## interstitial H in amorphous In-La oxide (In:La = 5:1), charge +1, as a hydroxyl whose O is bonded to In at 2.27 Å, La at 2.35 Å, with the next O 1.66 Å from H
DFT (r2SCAN) results
remark: a learned potential made the glass; this method's wavenumbers just missed their lab check
harmonic O-H stretch wavenumber: 3205 cm-1
O-H bond length: 0.987 Å
Bader charge of H: 0.60 e

## inverse spinel SnZn2O4 (No. 91), copper interstitial (Cu_i)
DFT (r2SCAN) results
distance from the Cu atom to its nearest neighbour, O (charge +3): 1.90 Å
distance from the Cu atom to its nearest neighbour, O (charge +2): 1.95 Å
distance from the Cu atom to its nearest neighbour, O (charge +1): 1.82 Å

## rearranged form of amorphous HfO2 with F, then modified (O replaced by 2 F: 3.3 per nm²), recoil ejection of HfF from the surface, 15.9 eV center-of-mass recoil of HfF along the outward normal, with its Hf atom 1.82 Å below the highest atom and 6 Hf-F bonds to the substrate, cell area 1.19 nm², T = 0 K, one trajectory
r2SCAN molecular dynamics results
remark: may be off, as the trajectory didn't conserve energy well; a learned potential made the glass
gain in potential energy (at 141.75 fs): 8.29 eV
gain in potential energy (at 170.66 fs): 8.49 eV
gain in potential energy (at 194.66 fs): 8.87 eV
gain in potential energy (at 220.96 fs): 8.76 eV
gain in potential energy (at 250.65 fs): 9.10 eV

## amorphous GeSe2, reaction Ge-Se + H2S → Ge-SH + H-Se of one molecule with one Ge-Se bond, at one 2.36 Å bond picked as typical, with the attacked Ge bonded to 4 Se, and the leaving Se to 2 Ge at an angle of 102° to the bond
transition-state theory on r2SCAN+rVV10 results
remark: not checked against measurements; a learned potential made the glass; no tunnelling or back reaction
log10 of the prefactor in s⁻¹ (including the zero-point term, 25 °C): 13.4
log10 of the rate constant in s⁻¹ (once the molecule is beside the bond, 400 °C): 8.3
log10 of the rate per bond in s⁻¹ (in equilibrium with the gas at 1 bar, 400 °C): -3.2
log10 of the prefactor in s⁻¹ (including the zero-point term, 400 °C): 12.6
log10 of the rate constant in s⁻¹ (once the molecule is beside the bond, 900 °C): 9.9
log10 of the rate per bond in s⁻¹ (in equilibrium with the gas at 1 bar, 900 °C): 0.2

## parallel bilayer of CdI2-type ZnBr2 on SnSe2 in AbC CaB stacking, anion positions in capital letters, lowest plane first, strained to remove the lattice mismatch
HSE06-D3(BJ) on r2SCAN+rVV10 geometries results
remark: not checked against measurements
electrostatic potential step (vacuum above minus below): 40.1 mV

## clean alpha-Al2O3 (0001), gain peak (mostly the rock of CH3 bonded to N; the highest in wavenumber of 4 such) in the infrared difference spectrum (after less before, reacting groups only, field normal to the surface, 20 cm-1 line width) of the step SiMe2(NMe2)2 → SiMe2(NMe2)* + NMe2*, cell area 1.4 nm²
r2SCAN+rVV10 results
remark: not checked against measurements; other bonds also changed, which the equation doesn't show; the product may have lower forms
infrared intensity gained (per cell, as that of one line of the same height): 27 km/mol

## Ge(111) with a full H monolayer, one per outermost Ge, plus 1.6 adsorbed O per nm², reaction O(g) → O(surface), 1.25 nm² surface cell
r2SCAN+rVV10 results
remark: this method missed its lab check on metals
mean reaction energy (from zero up to this coverage): -5.39 eV

## low-cristobalite SiO2(101) (single-silanol coverage: 4.9 nm⁻²), band of the Si-O stretch of OH bonded to Si (mixed with the bend of OH bonded to Si; motion of the slab's own bonds; 6 modes per cell) at the reacting site before the step O-H* + SiMe3(NMe2) → O-SiMe3* + HNMe2, cell area 1.6 nm²
r2SCAN+rVV10 results
remark: not checked against measurements
infrared intensity (per cell, field normal to the surface): 480 km/mol

## Al0.25Ga0.75N(0001)–Al2O3 interface structure, Al atom (bonded to 3 N at 1.87 to 1.88 Å and 1 S at 2.25 Å; bonded to the added S; 1.7 Å into the Al0.25Ga0.75N from the interface at the N face (000-1) of Al0.25Ga0.75N) at an N dangling bond (backed by three Al) with S in place of the N (charge 0; 0.7 Å into the Al0.25Ga0.75N from the interface at the N face (000-1) of Al0.25Ga0.75N) in a stack
PBEsol ΔSCF on HSE06 geometries results
remark: atoms' shifts narrowly missed their lab check; one small model of the interface; the glass has partly ordered; the frozen core made Al's shifts 12% off in test molecules
core-level Al 2p binding-energy shift (relative to the mean line inside the Al0.25Ga0.75N without the defect): 0.09 eV
initial-state part of the Al 2p shift (relative to the mean line inside the Al0.25Ga0.75N without the defect): 0.10 eV
final-state (screening) part of the Al 2p shift (relative to the mean line inside the Al0.25Ga0.75N without the defect): -0.01 eV

## monoclinic ZrO2 (No. 14), silicon-yttrium pair (Si_Zr–Y_Zr), lowest formation energy configuration for each q
DD-r2SCAN results
remark: not checked against measurements
lowest principal value of the elastic dipole (positive if it expands the crystal) (charge -1, Fermi level at the valence band top): 5.2 eV
middle principal value of the elastic dipole (positive if it expands the crystal) (charge -1, Fermi level at the valence band top): 11.3 eV
highest principal value of the elastic dipole (positive if it expands the crystal) (charge -1, Fermi level at the valence band top): 20.2 eV

## vapor-phase ligand metathesis of Sn(CH3)4 with AlCl3 giving Sn(CH3)3Cl and Al(CH3)Cl2
transition-state theory with Eckart tunneling on ωB97M-V//ωB97X-D3(BJ) results
remark: not checked against measurements; overstated, as the saddle lies below the reactants
log10 of the reaction probability per collision (100 °C, high-pressure limit): -6.0
log10 of the reaction probability per collision (200 °C, high-pressure limit): -5.8
log10 of the reaction probability per collision (300 °C, high-pressure limit): -5.7
log10 of the reaction probability per collision (400 °C, high-pressure limit): -5.6

## wz-ZnO with Hf and compensating vacancies on 2.08% and 2.08% of the cation lattice sites, respectively, zero stress, single Zn46HfO48 SQS, homogeneous polarization switching via the nonpolar h-BN-like phase
r2SCAN+rVV10 results
volume per cation site (at the transition state): 22.56 Å³
c/a ratio (at the transition state): 1.318
computed band gap (at the transition state): 1.54 eV